DFT results

r2SCAN ΔSCF predicts that an O atom (neighbours Zn at 1.90 Å (which has 4 O), Zn at 2.00 Å (4 O), Zn at 2.02 Å (5 O), Zn at 2.10 Å (4 O); 2.6 Å from the defect) at interstitial H (charge -1; as H on metal; nearest metals Zn at 1.7 Å, Zn at 1.7 Å, Zn at 2.4 Å, Zn at 2.5 Å and Zn at 3.0 Å) in melt-quenched amorphous InGaZnO₄ (quench rate 270 K/ps) (remark: not checked against measurements; a learned potential made the glass; usually not the lowest form at this charge; without the cell's charged background, about 0.2 eV higher per unit of positive charge) has a ΔEB(O 1s) with respect to the pristine-film O average of -0.98 eV.